First-principles data

When interstitial O near the interface of amorphous Al2O3 on amorphous InGa3Zn2O8 (0.2 Å into the amorphous InGa3Zn2O8 from interface 1, bonded to 1 O at charge +2, bonded to 2 Ga + 2 Zn at charge -2) is calculated with HSE06 (remark: one site in one model; includes a wider rearrangement of the stack; this method missed its lab check; includes rebonding), the vertical CTL (+2 → +1) referenced to the VBM of a-InGa$_{3}$Zn$_{2}$O$_{8}$ is 3.19 eV, the relaxation energy after the vertical transition from charge +2 to +1 is 2.03 eV and the configuration coordinate displacement ΔQ for the +2/+1 transition is 16.6 amu^½ Å.